formula	symmetry	system	method	remark	result
In2Pd2RhSnY3	Amm2	(010) surface plane, 19.7 Å thin film	HSE06	doubtful	DOS near EF (about ±0.2 eV) 0.509 states/eV per atom
Ni4Ru	I4/m	(110) surface plane, 4.0 Å thin film	r2SCAN	-	DOS near EF (about ±0.2 eV) 1.920 states/eV per atom
AlLaMgNi	-	(110) film, with a thickness of about 8 Å, orientation given in the ordered crystal's own axes	HSE06	-	DOS near EF (about ±0.2 eV) 0.495 states/eV per atom
Rh2Ta	Cmmm	(010) surface plane, 6.0 Å thin film	optB88-vdW	-	DOS near EF (about ±0.2 eV) 0.637 states/eV per atom
Heusler HfPd2Sn	Fm-3m	(110) surface plane, 11.5 Å thin film	r2SCAN	-	DOS near EF (about ±0.2 eV) 0.566 states/eV per atom
V3Mo	-	(100) film, about 9 Å thick ({100} on the underlying cubic axes), with Ta for the outermost V	HSE06	-	DOS near EF (about ±0.2 eV) 0.791 states/eV per atom
YPdGe2	Cmcm	(001) surface, 4.3 Å film	PBEsol	-	DOS near EF (about ±0.2 eV) 0.887 states/eV per atom
L12 Ir3U	-	(111) surface plane, 4.6 Å thin film	r2SCAN	-	DOS near EF (about ±0.2 eV) 1.565 states/eV per atom
Al3Pd	Pnma	(100) surface plane, 16.8 Å thin film	HSE06	-	DOS near EF (about ±0.2 eV) 0.265 states/eV per atom
BiSb3Te6	Imm2	(100) surface plane, 4.3 Å thin film	HSE06	doubtful	DOS near EF (about ±0.2 eV) 0.321 states/eV per atom
CGe4	C2/m	-	r2SCAN	-	DOS near EF (about ±0.2 eV) 0.046 states/eV per atom; Voigt–Reuss–Hill shear modulus 73.90 GPa; Young's modulus (Voigt–Reuss–Hill average) 176.4 GPa; Hill-averaged Poisson ratio 0.193; theoretical Vickers hardness (Hv, empirical model) 11.16 GPa; polycrystalline longitudinal elastic wave velocity vl 5.903 km/s
CSb2Ta2	R-3m	sheet, thickness of 3 layers	r²SCAN+rVV10	-	DOS near EF (about ±0.2 eV) 0.404 states/eV per atom
Sn2Ta	Fddd	(010) surface plane, 4.9 Å thin film	LDA	-	DOS near EF (about ±0.2 eV) 0.788 states/eV per atom
Ag3Au4Pd	-	(100) film, t_film ≈ 10 Å, surface ∥ parent {110}_tet, Cu replacing the outermost Ag	HSE06	-	DOS near EF (about ±0.2 eV) 0.210 states/eV per atom
Ti5Ru4Pd	P4/mmm	-	rev-vdW-DF2	-	DOS near EF (about ±0.2 eV) 0.715 states/eV per atom
Al4CoIr5	P4/mmm	(110) surface plane, 4.2 Å thin film	HISS	-	DOS near EF (about ±0.2 eV) 0.306 states/eV per atom; spin polarisation near the Fermi level -7.66 %; maximum site-projected spin moment 2.420 Bohr magnetons
RuB (ruthenium monoboride)	P6_3/mmc	-	r2SCAN	-	DOS near EF (about ±0.2 eV) 0.237 states/eV per atom; average band velocity magnitude at EF 7.173 10⁵ m/s
Zr2Pt2Ga	C2/c	(100) surface, 4.4 Å film	PBEsol	-	DOS near EF (about ±0.2 eV) 0.836 states/eV per atom
Fe2Ir5Ni2	-	(001) film, about 11 Å thick (on the ordered crystal's own axes), with Cu for the outermost Fe	vdW-DF-C09	-	DOS near EF (about ±0.2 eV) 1.218 states/eV per atom; spin polarisation near the Fermi level 1.20 %; maximum site-projected spin moment 2.375 Bohr magnetons
Nb2W4Mo3	P-3m1	-	LDA	-	DOS near EF (about ±0.2 eV) 0.478 states/eV per atom
In4PtSc5	P4/mmm	(101) surface plane, 9.6 Å thin film	r²SCAN+SOC	-	DOS near EF (about ±0.2 eV) 0.788 states/eV per atom
Fe3SiZr2	P6_3/mmc	(10-10) surface plane, 4.3 Å thin film	PBEsol+SOC	-	DOS near EF (about ±0.2 eV) 1.281 states/eV per atom; maximum site-projected spin moment 2.315 Bohr magnetons; magnitude of the largest atomic orbital magnetic moment 0.063 Bohr magnetons
GaPtSr	P-6m2	(11-20) surface plane, 8.6 Å thin film	r2SCAN	doubtful	DOS near EF (about ±0.2 eV) 0.510 states/eV per atom
Ni4Pd3Pt	I4/mmm	(100) surface plane, 7.5 Å thin film	r2SCAN	-	DOS near EF (about ±0.2 eV) 0.978 states/eV per atom; spin polarisation near the Fermi level -68.46 %; maximum site-projected spin moment 1.138 Bohr magnetons